Simulation summary

When W-substituted hexagonal MoSi$_{2}$(10$\bar{1}$1) (one Mo site, 4.6 Å below the Si-terminated surface) is calculated with BEEF-vdW on rescaled rev-vdW-DF2 geometries (remark: the same calculation in rev-vdW-DF2 missed its lab check on pure metals), the W-for-Mo substitution energy vs. solid tungsten and molybdenum is 0.50 eV.